a-InGaZnO (In:Ga:Zn = 2:1:1), O atom (neighbours Zn at 2.05 Å (which has 4 O), Ga at 2.08 Å (4 O), In at 2.16 Å (6 O), In at 2.19 Å (6 O); 3.81 Å from the defect) at interstitial H (charge -1; as H on metal; nearest metals Ga at 1.8 Å, In at 2.1 Å, Zn at 2.6 Å, Zn at 2.7 Å and In at 3.0 Å) by HSE06 on r2SCAN geometries (remark: such values missed their lab check; a learned potential made the glass; usually not the lowest form at this charge) -> ¹⁷O NMR quadrupolar coupling parameter C_Q 1.39 MHz, η (EFG) 0.10
Ru segregant at the N-terminated Cu(111)/WC-type TaN(0001) coincidence interface, 0.66 nm² of interface per solute atom, surface cell ratio 4:3, relative rotation 30°, residual TaN strain -0.6% / -0.6% by RPBE (remark: the same calculation in r2SCAN missed its lab check; an idealized interface, with no sites tried inside the TaN; the fracture surfaces are metastable) -> ΔW_sep per solute atom (Rice-Wang), solute on the Cu fracture surface, negative for embrittlement 0.40 eV
amorphous In-Ga oxide (In:Ga = 2:1), O atom (bonded to 2 In and 1 Ga at 1.95 to 2.25 Å), defect-free, quenched sample 2 by r2SCAN with semicore states (remark: such values missed their lab check; a learned potential made the glass) -> ¹⁷O NMR quadrupolar coupling parameter C_Q -5.64 MHz
initially clean AlN(10-10) after adsorption of 2.2 F atoms per nm², periodic surface cell, 0.93 nm² in area by r2SCAN+rVV10 (remark: from a provisional projection) -> arithmetic mean of the F-Al ICOHP over added F atoms bonded to 1 Al -7.75 eV, mean BO(F–Al) by ICOBI, added F bonded to 1 Al 0.63